DFT results

We ran anisotropic Eliashberg theory in r2SCAN on Ta5W11 (Pm) and found that its superconducting temperature by anisotropic Eliashberg theory in r2SCAN is 0.0 K.
We ran anisotropic Eliashberg theory in r2SCAN on zirconium tin carbide MAX phase and found that its superconducting temperature by anisotropic Eliashberg theory in r2SCAN is 0.2 K.
When ZnCdPt₂ (P4/mmm) is calculated with anisotropic Eliashberg theory in r2SCAN, the superconducting temperature by anisotropic Eliashberg theory in r2SCAN is 0.0 K.
When Sc₃BiTe₂ (R3̄m) is calculated with anisotropic Eliashberg theory in r2SCAN, the superconducting temperature by anisotropic Eliashberg theory in r2SCAN is 0.0 K.
When AlCo₃Ti₃ (Cmcm) is calculated with anisotropic Eliashberg theory in r2SCAN, the superconducting temperature by anisotropic Eliashberg theory in r2SCAN is 0.5 K.
When Au₂Nb₃ (I4/mmm) is calculated with anisotropic Eliashberg theory in r2SCAN, the superconducting temperature by anisotropic Eliashberg theory in r2SCAN is 1.3 K.
When Rh4GeAs3 (Pm) is calculated with anisotropic Eliashberg theory in r2SCAN, the superconducting temperature by anisotropic Eliashberg theory in r2SCAN is 2.2 K.
We ran anisotropic Eliashberg theory in r2SCAN on SnNiEr (Pnma) and found that its superconducting temperature by anisotropic Eliashberg theory in r2SCAN is 0.2 K.
We ran anisotropic Eliashberg theory in r2SCAN on AlTi₃O (Cmcm) and found that its superconducting temperature by anisotropic Eliashberg theory in r2SCAN is 0.5 K.
When Zr₄MgN₅ (I4/m) is calculated with anisotropic Eliashberg theory in r2SCAN, the superconducting temperature by anisotropic Eliashberg theory in r2SCAN is 3.2 K.
We ran anisotropic Eliashberg theory in r2SCAN on Hf₃Sc (Cmcm) and found that its superconducting temperature by anisotropic Eliashberg theory in r2SCAN is 0.0 K.
We ran anisotropic Eliashberg theory in r2SCAN on Ti₄GeN₂ (Cmcm) and found that its superconducting temperature by anisotropic Eliashberg theory in r2SCAN is 0.1 K.
When Ga₈Ag₃Tb₃ (Immm) is calculated with anisotropic Eliashberg theory in r2SCAN, the superconducting temperature by anisotropic Eliashberg theory in r2SCAN is 0.0 K.
We ran anisotropic Eliashberg theory in r2SCAN on Al₂Ca₃Si₂ (Immm) and found that its superconducting temperature by anisotropic Eliashberg theory in r2SCAN is 0.0 K.
When Ga₃RuZr₂ (Pm) is calculated with anisotropic Eliashberg theory in r2SCAN, the superconducting temperature by anisotropic Eliashberg theory in r2SCAN is 5.9 K.
When Zr₄ScN₄ (C2/m) is calculated with anisotropic Eliashberg theory in r2SCAN, the superconducting temperature by anisotropic Eliashberg theory in r2SCAN is 5.5 K.
We ran anisotropic Eliashberg theory in r2SCAN on ScBC (Cmcm) and found that its superconducting temperature by anisotropic Eliashberg theory in r2SCAN is 0.0 K.
We ran anisotropic Eliashberg theory in r2SCAN on Sc₅Ge₃ (P6₃/mcm) and found that its superconducting temperature by anisotropic Eliashberg theory in r2SCAN is 0.0 K.
When BeSc₆Te₂ (P6̄2m) is calculated with anisotropic Eliashberg theory in r2SCAN, the superconducting temperature by anisotropic Eliashberg theory in r2SCAN is 2.0 K.
We ran anisotropic Eliashberg theory in r2SCAN on GaPtBa (P2₁3) and found that its superconducting temperature by anisotropic Eliashberg theory in r2SCAN is 1.0 K.
When L21 InCu₂Ho is calculated with anisotropic Eliashberg theory in r2SCAN, the superconducting temperature by anisotropic Eliashberg theory in r2SCAN is 0.0 K.
We ran anisotropic Eliashberg theory in r2SCAN on In2Zr5N3 (R-3m) and found that its superconducting temperature by anisotropic Eliashberg theory in r2SCAN is 1.8 K.
When AlB2-type vanadium diboride (P6/mmm) is calculated with anisotropic Eliashberg theory in r2SCAN, the superconducting temperature by anisotropic Eliashberg theory in r2SCAN is 0.4 K.
We ran anisotropic Eliashberg theory in r2SCAN on PtAg3 (Pm-3m) and found that its superconducting temperature by anisotropic Eliashberg theory in r2SCAN is 0.0 K.
We ran anisotropic Eliashberg theory in r2SCAN on titanium aluminum carbide 312 MAX phase and found that its superconducting temperature by anisotropic Eliashberg theory in r2SCAN is 0.0 K.
When HfZr7 (Immm) is calculated with anisotropic Eliashberg theory in r2SCAN, the superconducting temperature by anisotropic Eliashberg theory in r2SCAN is 9.5 K.
When TaGeSi (P3212) is calculated with anisotropic Eliashberg theory in r2SCAN, the superconducting temperature by anisotropic Eliashberg theory in r2SCAN is 4.7 K.
We ran anisotropic Eliashberg theory in r2SCAN on ZnBa (Pnma) and found that its superconducting temperature by anisotropic Eliashberg theory in r2SCAN is 2.4 K.
We ran anisotropic Eliashberg theory in r2SCAN on Zr3CBi (Cmcm) and found that its superconducting temperature by anisotropic Eliashberg theory in r2SCAN is 0.4 K.
We ran anisotropic Eliashberg theory in r2SCAN on TiScN₂ (R3̄m) and found that its superconducting temperature by anisotropic Eliashberg theory in r2SCAN is 2.1 K.
We ran anisotropic Eliashberg theory in r2SCAN on HoPt (Pnma) and found that its superconducting temperature by anisotropic Eliashberg theory in r2SCAN is 0.0 K.
We ran anisotropic Eliashberg theory in r2SCAN on Ti₄MgN₅ (I4/m) and found that its superconducting temperature by anisotropic Eliashberg theory in r2SCAN is 2.7 K.